rev-vdW-DF2 predicts that the reaction Al(CH3)* → Al* + CH3* on Al-terminated γ-TiAl(110) precovered with 15.3 Al per nm² (periodic surface cell of 1.37 square nanometres) (remark: this method puts whole depositions too far uphill) has a reaction energy (each species adsorbed separately) of -0.04 eV. r2SCAN+rVV10//rev-vdW-DF2 predicts that the reaction Ru(dmbd)(CO)2* → Ru(CO)2* + dmbd* on Al/Ru-terminated RuAl(110) (dmbd: 2,3-dimethylbutadiene) (remark: this method puts whole depositions too far uphill; the slab's lower magnetic state isn't used) has a reaction energy (each species adsorbed separately) of -0.11 eV. rev-vdW-DF2 gives the reaction H2* + Cl* → HCl* + H* on Ni-terminated δ-Ni2Si(100) (axes b < a < c) precovered with 5.7 Cl per nm² (1.05 nm² cell) (remark: not checked against measurements; an adsorbed state may be short-lived) a reaction energy (each species adsorbed separately) of 0.46 eV. r2SCAN+rVV10//rev-vdW-DF2 gives Ti(CH₃)Cl₃* dissociation to Ti(CH₃)Cl₂* + Cl* on the Ti₅Si₃(0001) surface exposing both Si and Ti (remark: this method puts whole depositions too far uphill; run without spin, with rev-vdW-DF2's change with spin added; the program warned about an electronic state) a reaction energy (each species adsorbed separately) of -1.98 eV. r2SCAN+rVV10//rev-vdW-DF2 predicts that the reaction Zr(CH2)(CH3)Cp2* → Zr(CH3)Cp2* + CH2* on Si-terminated ZrSi2(021) (axes c < a < b) (remark: this method puts whole depositions too far uphill) has a reaction energy (each species adsorbed separately) of -0.07 eV. rev-vdW-DF2 predicts that the elementary step SiH₃Cl* → SiH₃* + Cl* on the Co/Si-terminated CoSi(100) surface precovered by 1.3 iPr-amd nm⁻² (1.56 nm² cell, iPr-amd: N,N'-diisopropylacetamidinate) (remark: not checked against measurements; it may split as it lands) has a reaction energy (each species adsorbed separately) of -0.21 eV. r2SCAN+rVV10//rev-vdW-DF2 predicts that the elementary reaction TiF₄(ads) + SiCl₃(ads) → TiF₃(ads) + SiCl₃F(ads) on the Si/Ti-terminated (131) surface of C54-TiSi₂ in the a < b < c setting (remark: this method puts whole depositions too far uphill) has a reaction energy (each species adsorbed separately) of 1.03 eV. rev-vdW-DF2 predicts that cleavage of C₂H₂* into CHC* + H* on a D0₂₃ ZrAl₃(110) slab terminated by Al (remark: not checked against measurements) has a reaction energy (each species adsorbed separately) of 0.80 eV. r2SCAN+rVV10//rev-vdW-DF2 predicts that dissociation of adsorbed AlH₂(N(CH₃)₃) into adsorbed AlH(N(CH₃)₃) and an adsorbed H atom on the (111) surface of Pt (remark: this method puts whole depositions too far uphill; a pose with a barely broken bond is lower) has a reaction energy (each species adsorbed separately) of -3.86 eV. HSE06-D3(BJ)//r2SCAN+rVV10 with a ωB97M-V cluster correction gives the etch step (*O)2SiF2 + CF3(g) → (*O)SiF2• + *OCF3 (CF3• breaking the Si-O back bond, from the O side; once the site has reacted with 1 HF) on α-cristobalite SiO₂(101) slab terminated with F at an areal density of 4.9 nm⁻² (lateral cell size: 1.63 nm²) (remark: not checked against measurements; other bonds change too) a reaction energy (from the separated reactants to the product) of 0.03 eV. RPBE//rev-vdW-DF2 gives MoCl₅* + SiCl₃* → MoCl₄* + SiCl₄* over the Mo/Si-terminated (110) surface of the tetragonal polymorph of MoSi₂ (remark: this method puts whole depositions too far uphill) a reaction energy (each species adsorbed separately) of -0.02 eV. rev-vdW-DF2 predicts that the reaction Ir(CH2CH)(C2H4)(acac)* → Ir(CH2CH)(C2H4)* + acac* on Ir(100) (acac: acetylacetonate) (remark: this method puts whole depositions too far uphill) has a reaction energy (each species adsorbed separately) of -0.35 eV.